Simulation summary

reaction Mo((CH3)3CN)2(N(CH3)2)2* → Mo((CH3)3CN)2(N(CH3)2)* + N(CH3)2* on Si-terminated hexagonal MoSi2(10-11) / harmonic transition-state theory on r2SCAN+rVV10//rev-vdW-DF2 (remark: the same calculation in rev-vdW-DF2 missed its lab check on barriers) / log10 of the forward rate constant in s⁻¹ at 200 °C: 12.2 / log10 of the forward rate constant in s⁻¹ at 300 °C: 12.4 / log10 of the forward rate constant in s⁻¹ at 400 °C: 12.5 / log10 of the reverse rate coefficient in s⁻¹ per surface site at 300 °C, for unit coverages of the reacting species: -5.1 / reactive sticking coefficient at 300 °C (log10): 0.0
[ZrF₇]³⁻(aq), capped octahedral, singlet / B3LYP-D4/C-PCM with no outer waters / highest harmonic frequency: 493 cm^-1
Hf in place of one Si atom in the top plane of the Si-terminated MnP-type RhSi(011) surface, unit cell with b < a < c / r2SCAN+rVV10 on rescaled rev-vdW-DF2 geometries (remark: the same calculation in rev-vdW-DF2 missed its lab check on pure metals; reference state: a whole plane shifted sideways, so it may depend on the slab's size) / solute segregation energy (zero at the corresponding site 4.2 Å deep, negative where this site is more stable): -0.80 eV
isolated Ru adatom on a pseudomorphic Ni monolayer on Cu(111) / DFT-PBEsol (remark: the added element's arrangement is assumed) / shortest distance to an Ni atom at the transition state of the lowest-barrier hop: 2.24 Å / height above the topmost atom of the clean surface at the saddle point of the lowest-barrier hop: 1.63 Å / q_Bader(TS), lowest-barrier hop: 0.07 e / abs(ms) of the adatom from Hirshfeld partitioning, saddle point of the lowest-barrier hop: 2.27 μ_B
pristine NiAl(110), C atom (bonded to 3 H and N; one of 4 alike) of intact adsorbed SiH2(NMe2)2, adsorbed at an areal density of 1.08/nm² / r2SCAN on r2SCAN+rVV10 geometries / Q_Bader of C (ground state): 0.34 e / peak-to-peak variation of the initial-state carbon 1s shift among like atoms: 0.18 eV
pristine Ru(0001), C atom (in C9H9O3Ru; bonded to O and Ru; one of 3 alike) of the adsorbed product of the step Ru(dmbd)(CO)3 → C9H9O3Ru* + H* (Ru(dmbd)(CO)3 dissociates at a C-H bond of one of the diene's methyls; dmbd = 2,3-dimethylbutadiene), adsorbed at an areal density of 0.99/nm² / r2SCAN ΔSCF on r2SCAN+rVV10 geometries (remark: its lab check passed, but had no case like this; the product may have lower forms; a charge-transfer final state, so the main line may lie higher) / C 1s BE (vs. EF, one-point calibration to experiment): 286.75 eV
bare RuAl(110), Ga atom (in C2H5Ga; bonded to C, and to 2 Ru and 2 Al of the surface) of reacted GaEt3 (split into C2H5Ga (on Al and Ru) and 2 × C2H5 (on Ru)), coverage 1.00 per nm² / r2SCAN ΔSCF on r2SCAN+rVV10 geometries (remark: its lab check passed, but had no case like this; its calibration, in a metal, may not carry over; other products may be lower) / Ga 2p3/2 BE (vs. EF, one-point calibration to experiment): 1115.96 eV
gas-phase reaction Al2Cl6 → 2 AlCl3 / CCSD(T)//PBE0-D3(BJ) / dissociation enthalpy at 298 K: 126.2 kJ mol⁻¹
H atom transfer from adsorbed CH₃NCH₂ to the Si-terminated (112) surface of tetragonal WSi₂, leaving CH₂NCH₂* / optB88-vdW//rev-vdW-DF2 (remark: the same calculation in rev-vdW-DF2 missed its lab check) / energy of the activated complex relative to the reactant in the gas phase: -1.03 eV
single Au atom adsorbed at a close-packed step of Mo(110) / transition-state theory on PBEsol with r2SCAN+rVV10's prefactor (remark: the same calculation in r2SCAN+rVV10 missed its lab check on barriers) / periphery-diffusion hopping rate per path along the foot of the step at 25 °C: 2.5e+07 s⁻¹ / periphery-diffusion hopping rate per path along the foot of the step at 100 °C: 2.2e+08 s⁻¹ / periphery-diffusion hopping rate per path along the foot of the step at 250 °C: 2.5e+09 s⁻¹ / periphery-diffusion hopping rate per path along the foot of the step at 400 °C: 9.8e+09 s⁻¹
amorphous In-Ga-Zn oxide (In:Ga:Zn = 2:1:1), O atom (bonded to 2 In and 1 Zn; 3.44 Å from the defect) at an O vacancy holding one H (charge -1; as H on metal; the missing O was bonded to 3 In and 1 Zn; nearest metals Ga at 1.6 Å, In at 1.7 Å, In at 2.4 Å, Zn at 3.0 Å and In at 3.6 Å) / HSE06 on r2SCAN geometries (remark: such values missed their lab check; a learned potential made the glass; metals trap two of the electrons, and in HSE06 such forms are almost never as stable as charge +1) / C_Q (e²qQ/h) of ¹⁷O: 4.32 MHz
dissociative attachment of a free electron to WCl₂(OH) (gas phase, products WCl(OH)⁻ and Cl) / PBE0-D3(BJ)//ωB97X-D3(BJ) (remark: not checked against measurements) / thermodynamic threshold energy at 0 K: 3.29 eV
clean Si(001)-(2×1) with rebonded SB steps, reaction SiH3Cl(g) → SiH2Cl* + H* (dissociative adsorption) at two neighbouring rebonded atoms at a step's foot (bare Si and bare Si), 4.73 nm² slab cell / HSE06-D3(BJ)//r2SCAN+rVV10 (remark: r2SCAN+rVV10 missed its lab check on barriers; a structure isn't fully relaxed; the steps were kept buckled, though a level form with spins is lower in some methods) / activation energy for the back reaction: 2.07 eV
a-SiN:H ([H] = 20 at.%, cell composition Si₄₄N₆₂H₂₆), reaction Si-N + H2O → Si-OH + H-N of one molecule with one Si-N bond, single typical site: bond length 1.76 Å, Si under attack with 4 N neighbors, departing N with 3 Si neighbors and angles to the bond of 120° and 122° / PBE0-D3(BJ) on r2SCAN+rVV10 geometries (remark: the same calculation in r2SCAN+rVV10 missed its lab check on reaction energies; the glass is a bond-switching model; other bonds change too; the attacked bond doesn't fully break) / reaction energy relative to the gas-phase molecule and the pristine glass (negative = exothermic): 1.28 eV
a-InGaZnO₄ with OH coverage of 6.9 nm⁻², surface O atom (bonded to Ga, and to Si of the adsorbate; 0.5 Å above the adsorbate-free surface's top heavy atom) beside the adsorbed product of the step O-Si(SiCl3)Cl2* + H2O → O-Si(SiCl3)Cl(OH)* + HCl (earlier: Si2Cl6 binds at O-H and loses Cl as HCl; SiCl3 = trichlorosilyl), adsorbed at an areal density of 0.86/nm² / PBEsol ΔSCF on r2SCAN+rVV10 geometries (remark: its lab check passed, but had no case like this; one small patch, and a learned potential made the glass; the surface is metastable, as it has a lower form; the product may have lower forms) / O 1s core ionization energy (relative to the vacuum level of the surface with no adsorbate, calibrated using one experimental peak): 536.13 eV / ΔEB(O 1s) relative to the substrate line: 1.49 eV
amorphous HfO₂ with 6.7×10¹⁴ OH/cm², reaction [C4H9O3P]H* + Hf(OtBu)4 → [C4H9O3P]Hf(OtBu)3* + tBuOH (Hf(OtBu)4 = tetrakis(tert-butoxo)hafnium) at a full inhibitor layer of butylphosphonic acid (bound by BuPO3H2 + OH* → PC4H10O3* + H2O; 3.3 per nm²), less one molecule per cell,, lateral cell area: 1.19 nm² / optB88-vdW//r2SCAN+rVV10 (remark: not checked against measurements; one patch of a glass that a learned potential made) / transition-state level, with the zero of energy at the separated reactants: -0.85 eV
am-Ga₂O₃, O atom (bonded to 3 Ga; 3.54 Å from the defect) at an O vacancy (charge +2; the missing O was bonded to 3 Ga; nearest metals Ga at 2.0 Å, Ga at 2.1 Å, Ga at 2.7 Å, Ga at 3.0 Å and Ga at 3.0 Å) / DFT (r2SCAN) (remark: such values missed their lab check; a learned potential made the glass) / C_Q (e²qQ/h) of ¹⁷O: 5.94 MHz / EFG asymmetry parameter η: 0.48
amorphous In-Ga-O with In:Ga = 1:2, O atom (bonded to 1 In and 2 Ga; 3.90 Å from the defect) at an O vacancy (charge +2; the missing O was bonded to 1 In and 2 Ga; nearest metals In at 1.9 Å, Ga at 2.0 Å, Ga at 2.1 Å, In at 3.3 Å and In at 3.4 Å) / HSE06 on r2SCAN geometries (remark: such values missed their lab check; a learned potential made the glass; includes a lasting rearrangement of the glass) / C_Q (e²qQ/h) of ¹⁷O: 5.98 MHz
an isolated pair of neutral P and Pd atoms, lowest electronic state found, head-on collision, by centre-of-mass energy / scalar-relativistic ωB97M-V (remark: not checked against measurements) / r_min at 1 eV: 1.693 Å / r_min at 3 eV: 1.609 Å / r_min at 10 eV: 1.443 Å / r_min at 30 eV: 1.240 Å / r_min at 100 eV: 1.000 Å / r_min at 300 eV: 0.783 Å
the reaction CCHCO* → CHC* + CO* on Rh(111) / r2SCAN+rVV10//rev-vdW-DF2 (remark: not checked against measurements; the slab's lower magnetic state isn't used) / ΔE of reaction with adsorbates at infinite separation: -0.65 eV
clean Si(001)-2×1, reaction SbH3(g) → SbH2* + H* (dissociative adsorption; SbH2 goes to the Ge atom and H to the Si atom) at neighbouring atoms of two dimers in one row (bare Si and bare Ge), 2.36 nm² cell / r2SCAN+rVV10 / ZPE contribution to the overall reaction energy, from the separated reactants to the product: 0.08 eV
interstitial O in a non-crystalline In-Ga-Zn mixed oxide (In:Ga:Zn = 2:1:2 by moles of metal), at a site where it rests at charge 0 as a peroxide ion, with O bonded to Ga at 1.93 Å, In at 2.32 Å, In at 2.50 Å, and O bonded to Ga at 1.99 Å, Zn at 2.05 Å / DFT (r2SCAN) (remark: a learned potential made the glass; not checked against measurements, and a related check on crystals missed; a single hole may be bound too weakly; one site in one model; includes a lasting rearrangement of the glass) / trap depth Ec − Et (-1/0): 0.40 eV / trap depth Ec − Et (-2/-1): 0.70 eV / trap level Et − Ev (-1/0): 0.76 eV / trap level Et − Ev (-2/-1): 0.46 eV
an O vacancy with added S near the interface of amorphous Al2O3 on amorphous InGa3Zn2O8, 0.7 Å into the amorphous Al2O3 from interface 1 / TASK (remark: one site in one model; the glass itself may hold the carrier; includes a wider rearrangement of the stack; an unsure charge correction; its depth differs with its charge; the same calculation in HSE06 missed its lab check) / trap energy ET − EV for the +3/+2 transition, with respect to the a-InGa₃Zn₂O₈ valence band: 0.19 eV
a-SiO₂ surface at a coverage of 4.1 OH/nm², band of the rock of CH3 bonded to C (the 2nd highest in wavenumber of 3 such; 3 modes per cell) at the reacting site before the step O-H* + O-Hf(NEtMe)3* → (O)2Hf(NEtMe)2* + HNEtMe (earlier: Hf(NEtMe)4 binds at O-H and loses NEtMe as HNEtMe), lateral cell size 1.5 nm² / r2SCAN+rVV10 (remark: such values missed their lab check in r2SCAN+rVV10; one small patch, and a learned potential made the glass) / lowest harmonic frequency in the band: 885 cm^-1 / highest harmonic frequency in the band: 899 cm^-1
amorphous Ru30Al45O25, melt-quenched / DFT-PBEsol (remark: its elements have begun to separate, so it may depend on the cell's size; a learned potential made the glass) / shortest d(O–O): 2.39 Å / minimum O–Ru interatomic distance: 2.11 Å / minimum O–Al interatomic distance: 1.70 Å / shortest d(Ru–Ru): 2.25 Å / minimum Ru–Al interatomic distance: 2.32 Å / shortest d(Al–Al): 2.47 Å
gas-phase reaction HfCpCl3 + SiH(OSiH3)3 → Hf(Si(OSiH3)3)CpCl2 + HCl, second reactant: a molecular model of a hydride; surface modeled: silica / ωB97M-V//ωB97X-D3(BJ) (remark: not checked against measurements) / heat of reaction ΔH at 298 K: 191.6 kJ mol⁻¹ / reaction Gibbs energy ΔrG at 100 °C and 1 bar: 206.4 kJ mol⁻¹ / reaction Gibbs energy ΔrG at 200 °C and 1 bar: 211.2 kJ mol⁻¹ / reaction Gibbs energy ΔrG at 300 °C and 1 bar: 216.1 kJ mol⁻¹ / reaction Gibbs energy ΔrG at 400 °C and 1 bar: 221.0 kJ mol⁻¹
an isolated pair of neutral La and Tl atoms, lowest electronic state found, relative to the separate atoms / scalar-relativistic Hartree-Fock (remark: not checked against measurements; lacks spin-orbit coupling, which matters here) / E_int at R = 2 Å: 10.17 eV / E_int at R = 2.2 Å: 5.065 eV / E_int at R = 2.4 Å: 2.153 eV / E_int at R = 2.6 Å: 0.590 eV / E_int at R = 2.8 Å: -0.141 eV
CH₂/α-Al₂O₃(0001) adsorption system, bare surface, undissociated, 0.73 molecules/nm² / r2SCAN+rVV10 (remark: not checked against measurements) / E_slab+ads − E_slab − E_ads,free: -2.79 eV
bare TiSi₂ (C54) (001), tetrakis(dimethylamido)hafnium adsorbed on a full inhibitor layer of aniline (bound by aniline → C6H6N* + H*; 4.5 per nm²), A = 1.57 nm², P = 10 Pa / transition-state theory on r2SCAN+rVV10 (remark: not checked against measurements; the slab has a lower form; with estimated vibrations) / log10 of the fractional coverage of physisorbed or chemisorbed intact molecules in equilibrium with the gas at 250 °C, not counting reactions: -9.9
wet-etch step in which aqueous HF and H₃O⁺ together break the Si-O bond of SiH₂(OH)-OSiH₃ (a cluster representing HSQ), 1 M pre-complexed etchant, +3 explicit H2O, associative route / ωB97M-V/SMD//B3LYP-D4 (remark: this method missed its lab check) / ΔE(IM3, adduct) relative to separated reactants: -42.1 kJ mol⁻¹ / ΔE_elec of TS4 (Si–O cleavage) vs. separated reactants: -34.8 kJ mol⁻¹ / electronic energy of the product complex relative to the isolated reactants: -48.6 kJ mol⁻¹
free-standing (110) film of 8 cation layers cut from zinc blende (F-43m) ZnO, indices in the a, b, c = 4.5, 4.5, 4.5 Å setting, adsorbate-free / r2SCAN+rVV10 (remark: not checked against measurements) / magnitude of the cation off-centring relative to the anions, parallel to the surface, at the centre of the film: 0.022 Å / absolute out-of-plane polar displacement of the cations with respect to the anions at mid-film: 0.000 Å
sinoite (disilicon dinitride oxide), Cl dopant on a N site / r2SCAN with HSE06 band edges (remark: such peaks were too low in GaN) / free-to-bound emission peak (radiative electron capture, initial q = +2): 1.11 eV